First-principles data

| formula | case | functional | remark | result |
|---|---|---|---|---|
| the reaction CH2N* → CH2* + N* on Al-terminated D023-ZrAl3(110) | - | RPBE//rev-vdW-DF2 | not checked against measurements | reaction energy with each species adsorbed separately -0.64 eV |
| reaction Cu(hfac)(vtms)* → Cu(CF3C(O)CC(CF3)O)(vtms)* + H* on Al/Cu-terminated η2-CuAl(001) (axes b < c < a) | hfac: hexafluoroacetylacetonate, vtms: vinyltrimethylsilane, SiC5H12 | r²SCAN+rVV10//rev-vdW-DF2 | this method puts whole depositions too far uphill | reaction energy with each species adsorbed separately 1.18 eV |
| CH$_3$C(CH)OH(a) → CH$_3$C(CH)O(a) + H(a) on RuAl(110)-Al/Ru | - | rev-vdW-DF2 | not checked against measurements | reaction energy with each species adsorbed separately -0.87 eV |
| (101) face of α-cristobalite (SiO$_2$) bearing 4.9 single silanols (≡Si–OH) per square nanometre | reaction Ga-O-H* + Ti(OMe)4 → Ga-O-Ti(OMe)3* + MeOH (next cycle's ligand exchange; following O-H* + GaMe3 → O-GaMe2* + CH4 and then O-GaMe2* + H2O → O-GaMe(OH)* + CH4 and then O-GaMe(OH)* + H2O → O-Ga(OH)2* + CH4; the grafted Ga is bonded to one O and one OH of the surface), simulation box cross-sectional area: 1.63 nm2 | HSE06-D3(BJ)//r²SCAN+rVV10 | not checked against measurements; the reference surface relaxed to a lower form; the starting fragment isn't quite the equation's | reaction energy after byproduct desorption, relative to the separated reactants -0.17 eV; overall reaction energy at the most favourable site found (isolated reactants → isolated products) -0.69 eV; ΔE (separated reactants → adsorbed products, before desorption) -1.25 eV; ΔE$_{des}$ (gaseous product) 1.08 eV |
| reaction Ni(tmeda)Cl* + Al(CH3)3Cl* → Ni(tmeda)(CH3)Cl* + Al(CH3)2Cl* on Al-terminated Ni2Al3(10-11) | tmeda: tetramethylethylenediamine | RPBE//rev-vdW-DF2 | this method puts whole depositions too far uphill; a bond is so stretched that an adsorbate may be little more than its pieces | reaction energy with each species adsorbed separately 0.32 eV |
| Mo(110) with 0.9×10¹⁴ Cl/cm² on its terrace | etch step *MoOCl + *Cl → MoOCl2(g) (the Mo is an adatom, and takes Cl from the terrace), periodic surface cell, 1.12 nm² in area | rev-vdW-DF2//r²SCAN+rVV10 | not checked against measurements | ΔE$_r$ to the lowest-energy adsorbed product found 0.61 eV |
| the reaction CH2CHCH* → CH2CCH* + H* on Rh(100) | - | RPBE//rev-vdW-DF2 | not checked against measurements | reaction energy with each species adsorbed separately -0.32 eV |
| the reaction SiHCl3* → SiHCl2* + Cl* on Ni/Si-terminated NiSi(111) precovered with 2.6 PF3 per nm² | 1.16 nm² cell | r²SCAN+rVV10//rev-vdW-DF2 | not checked against measurements | reaction energy with each species adsorbed separately -1.61 eV |
| CH$_3$C(O)$_2$CHC(CH$_3$)O + O → CH$_3$C(O)$_2$CHC(CH$_2$)O + OH reaction with all species adsorbed on Ir(100) | - | rev-vdW-DF2 | not checked against measurements | reaction energy with each species adsorbed separately -0.71 eV |
| surface reaction NH$_3$_ads → NH$_2$_ads + H_ads on Ru(0001) with 6.9 × 10¹⁴ cm⁻² of preadsorbed Cl | slab area 1.02 × 10⁻¹⁴ cm² per cell | r²SCAN+rVV10//rev-vdW-DF2 | not checked against measurements | reaction energy with each species adsorbed separately 0.71 eV |
| CH$_2$NCH(a) → CHNCH(a) + H(a) on the Pt(111) facet | - | optB88-vdW//rev-vdW-DF2 | not checked against measurements | reaction energy with each species adsorbed separately 0.18 eV |
| clean Si(001)-2×1 | reaction GeH3SiH3(g) → GeH2SiH3* + H* (dissociative adsorption) at facing atoms of two dimer rows (bare Si and bare Si), 2.36 nm² cell | rev-vdW-DF2//r²SCAN+rVV10 | not checked against measurements; a state with two lone dangling bonds may have a lower, spin-polarized form | final-state energy referenced to the separated reactants -2.07 eV |
| the reaction Mo(C6H6)* → Mo(cyclo[CCHCHCHCHCH])* + H* on Mo/Si-terminated tetragonal MoSi2(110) | - | optB88-vdW//rev-vdW-DF2 | this method puts whole depositions too far uphill | reaction energy with each species adsorbed separately 0.53 eV |
| the reaction C2* → 2 C* on Al/Cu-terminated θ-CuAl2(101) | - | r²SCAN+rVV10//rev-vdW-DF2 | not checked against measurements; the surface itself rearranges | reaction energy with each species adsorbed separately 0.33 eV |
| the reaction CH3C(CH)OH* → CH3C(CH)O* + H* on Co/Si-terminated CoSi2(110) | - | RPBE//rev-vdW-DF2 | not checked against measurements | reaction energy with each species adsorbed separately -0.43 eV |